First-principles data

rhombohedral TaV₂MoO₆ [R3, no. 146], uniaxial strain ∥ [0001]: +1%, transverse dimensions constant by PBE -> net magnetization 0.31 Bohr magnetons per atom
rhombohedral W₂Fe₄ZnSn [R-3m, no. 166], (10-10)-layered antiferromagnetic order by PBE -> V/N 13.4 Å3/atom
Co3NiSi8 [I4/mmm], +1.5% uniaxial strain along [110] by PET-OMat-S (machine-learned potential) -> V/N 12.9 Å3/atom
tetragonal Ga₂AlP₂As [I-4m2, no. 119] by PBEsol -> D_calc 3.989 g/cm^3, mean nearest-neighbor separation 2.381 Å, cell length a 3.907 Å, unit-cell parameter c 16.54 Å, mean bond length between the Ga site and its 4 nearest neighbours 2.400 Å
hexagonal TaMoS₄ [P-6m2, no. 187], biaxially strained by +2.4% in the (0001) plane, cell otherwise fixed by vdW-DF-cx -> theoretical bandgap 0.00 eV
rhombohedral Mg₂AsH [R-3m, no. 166], at a pressure of 10 GPa by PBEsol -> theoretical bandgap 0.00 eV
NbMoN2 [P4/mmm] by MACE-MPA-0 (machine-learned potential) -> formation energy from the elements -0.49 eV per atom
rhombohedral ordered SnSi₁.₅Ge₀.₅C₂ [R3m, no. 160], at a pressure of 3 GPa by optB88-vdW -> theoretical bandgap 0.00 eV
ZrFe6Si6 [P6/mmm] by r2SCAN (remark: not the ground state; doubtful: it includes the strain energy of another functional's geometry) -> formation energy from the elements -0.37 eV per atom
orthorhombic Co₄NiSi₁₀ [Immm, no. 71] by LAK -> density of states N(E) averaged over approximately EF ± 0.4 eV 0.261 states/eV per atom
orthorhombic TiTaSe₄ [Cmmm, no. 65] by PBEsol -> formation energy from the elements -0.81 eV per atom
rhombohedral ordered Sn₀.₇₅Si₀.₂₅O₂ [R-3, no. 148], +0.8% biaxial strain parallel to (0001) by rigid-ion Morse (force field) -> V/N 10.4 Å3/atom